According to ωB97M-V//ωB97X-D3(BJ), the gas-phase ligand exchange SiH3N(CH3)2 + Si(CH3)3(N(CH3)2) → SiH2(N(CH3)2)2 + SiH(CH3)3 (remark: not checked against measurements) has a ΔH_rxn at 298 K of -12.6 kJ/mol, a reaction Gibbs free energy (T = 100 °C, p = 1 bar) of -7.3 kJ/mol, a reaction Gibbs free energy (T = 200 °C, p = 1 bar) of -5.5 kJ/mol, a reaction Gibbs free energy (T = 300 °C, p = 1 bar) of -3.6 kJ/mol and a reaction Gibbs free energy (T = 400 °C, p = 1 bar) of -1.7 kJ/mol.

According to HSE06 on r2SCAN geometries, a Ga atom (bonded to 4 O; 3.53 Å from the defect) at an O vacancy (charge 0; the missing O was bonded to 2 Ga and 1 Zn; nearest metals Ga at 1.5 Å, Ga at 1.6 Å, Zn at 2.7 Å, Ga at 3.0 Å and Ga at 3.5 Å) in amorphous In-Ga-Zn-O (In:Ga:Zn = 1:4:1) (remark: such values missed their lab check; a learned potential made the glass) has a gallium-71 quadrupolar coupling C_Q of 18.0 MHz.

According to optB88-vdW//rev-vdW-DF2, ScCp3 adsorbed on Al/Sc-terminated Al3Sc(111) precovered with 10.3 Sc per nm² (2.03 nm² cell) (remark: the same calculation in rev-vdW-DF2 missed its lab check on clean surfaces; an adsorbed state may be short-lived; it may split as it lands) has an adsorption energy E_ads (negative = bound) of -4.04 eV.

At the r2SCAN+rVV10 level, Zr(NMe2)4 adsorbed on bare GaAs(110) (coverage 0.74 per nm², intact) (remark: this method missed its lab check) shows an adsorption energy (negative if bound) of -2.20 eV.

At the r²SCAN level, interstitial O near the monoclinic ZrO2(001)/amorphous SiO2 interface (2.4 Å into the monoclinic ZrO2 from interface 1, bonded to 1 O at charge +2, bonded to 1 Si + 1 Zr at charge -2) (remark: one site in one model; a metastable level in HSE06; the defect moves or rebonds away from this site; the same calculation in HSE06 missed its lab check) shows a height of the +1/0 charge-state transition level above the valence band maximum of monoclinic ZrO2 of 0.45 eV, a height of the 0/-1 charge-state transition level above the valence band maximum of monoclinic ZrO2 of 1.59 eV and a height of the -1/-2 charge-state transition level above the valence band maximum of monoclinic ZrO2 of 1.34 eV.

At the PBEsol on HSE06 geometries level, Hf at the Al position paired with N at the O position (Hf_Al–N_O) in α-Al2O3 (charge -1, spin 1/2, about C1 symmetry, nucleus: O with 3 Al at 1.81 to 2.05 Å and 1 Hf at 2.21 Å, 2.21 Å from the atom with the most spin) (remark: the sign means little, as η is near 1) shows a ¹⁷O CQ of 2.24 MHz.

At the rev-vdW-DF2//r2SCAN+rVV10 level, SiHCl3-adsorbed hydroxylated wurtzite ZnO(0001) slab with 5.6 bridging OH/nm² (coverage 0.92 per nm², intact) (remark: not checked against measurements; the slab has an unscreened polarization field; at best metastable, as a reacted form is lower in r2SCAN+rVV10; a bond of the surface opens) shows an adsorption energy (negative if bound) of -1.52 eV.

According to harmonic transition-state theory on RPBE//rev-vdW-DF2, the elementary step NH3(ad) → NH2(ad) + H(ad) on acac-modified Ru(10-15) (ligand density 1.8 nm⁻²) (1.69 nm² cell, acac: acetylacetonate) has a log10 k_fwd (s⁻¹) at 200 °C of 1.1, a log10 k_fwd (s⁻¹) at 300 °C of 3.1, a log10 k_fwd (s⁻¹) at 400 °C of 4.6 and a log10 kb (s⁻¹ per site, unit coverages) at 300 °C of 1.3.

According to r2SCAN+rVV10//rev-vdW-DF2, the dissociation step CoH(PF3)4(ad) → CoH(PF3)3(ad) + PF3(ad) on Co/Si-terminated CoSi(100) precovered with 15.4 × 10¹⁴ Si atoms/cm² (1.56 nm² cell) (remark: this method puts whole depositions too far uphill; the layer is metastable; the slab's lower magnetic state isn't used) has a ΔE of reaction with adsorbates at infinite separation of -0.43 eV.

At the r2SCAN on HSE06 geometries level, W at the Hf position paired with the H interstitial (W_Hf–H_i) in monoclinic HfO2 [#14] (charge +1, spin 1, about C1 symmetry, nucleus: O with 1 W at 2.01 Å and 2 Hf at 2.07 to 2.16 Å, 2.01 Å from the atom with the most spin) shows a ¹⁷O CQ of -2.14 MHz and an atomic spin population (Voronoi partitioning) of 0.071 electrons.

According to HSE, Al on Zr's site next to C on O's site in monoclinic ZrO2 [P21/c] (charge +2, spin 1/2, on the O site with 3 Zr at a mean 2.09 Å, about C1 symmetry, nucleus: Zr with 6 O at 2.02 to 2.29 Å and 1 C at 2.63 Å, 2.63 Å from the atom with the most spin) (remark: the isotropic part is numerically unsure by about 3 MHz; the isotropic part lacks core polarization) has a ⁹¹Zr Fermi contact term A_iso of 9.07 MHz.

According to GGA-PBEsol, Mn_5 cluster on the clean RuO2(110) surface (lowest flat-lying form) (remark: the slab's magnetism may be an artefact) has a shortest Mn-Mn bond length in the cluster of 2.51 Å, a minimum distance to surface O atoms of 1.79 Å, a Q_Bader of the cluster of 4.64 e, a net spin magnetisation of the cluster by Hirshfeld partitioning of 4.8 Bohr magnetons and a cluster/support interaction energy with the isolated cluster kept at its adsorbed geometry (positive for attraction) of 15.93 eV.